DFT-LDA predicts that Ta2NbMoSe8 (Imm2) has a mean density of states in a window of roughly ±0.4 eV centred on E_F of 0.621 states/eV per atom.
DFT-LDA predicts that Cu2AlTeSe2 (Cm) has a mean density of states in a window of roughly ±0.4 eV centred on E_F of 0.535 states/eV per atom.